DFT results

* O₅TiW in Amm2: vdW-DF density of states within about 0.2 eV of the Fermi level 0.084 states/eV per atom
* AgAl₃Cu₂ in P2/m, [100], [010] shear strain component = +0.75%: PBEsol density of states within about 0.2 eV of the Fermi level 0.314 states/eV per atom, energy relative to the unstrained cell 0.079 meV/atom